When NiCu11Co2Pt2 in I4/mmm is calculated with PBE, the ρ is 10.67 g/cm^3, the nearest-neighbor distance averaged over all atoms is 2.550 angstrom, the lattice parameter along the a axis is 5.194 angstrom, the unit cell dimension c is 14.61 angstrom, the mean bond length at the Ni site for 12-fold coordination is 2.554 angstrom and the mean bond length at the Cu site for 12-fold coordination is 2.596 angstrom. We ran PBE on the (11-20) surface of Fe2VN3 in P3m1 (6.0 Å film) and found that its total magnetic moment per atom is 0.1 μB per atom. When a SiC(10-10) slab in P6_3/mmc (10.0-Å-thick slab) is calculated with PBE+D3(BJ), the calculated bandgap is 0.0 eV. As measured, bulk SiC (2H, P63mc) has a band gap of 3.35 eV (indirect). When a V3CN2(10-10) slab in P-3m1 (5.1-Å-thick slab) is calculated with LDA, the D(E) averaged from about 0.2 eV below to about 0.2 eV above EF is 0.625 states/eV per atom. We ran LDA on a Va_H (q = 0) center (site 2 of 2) in H4CdZnO4 in P2/m (30-atom simulation cell) and found that its calculated max. energy gap near EF is 1.776 eV and its calculated energy gap between occupied and unoccupied states is 0.000 eV. When CdGePAs in R3m is calculated with PET-OMAD-S (machine-learned potential), the cell volume per atom is 24 Å^3/atom. When an Ag2O3(010) slab in Fdd2 (6.5-Å-thick slab) is calculated with r2SCAN, the calculated bandgap is 0.3 eV. When AgLi3Cl3Br in I4mm is calculated with PBE, the CBM effective mass is 0.40 m_0.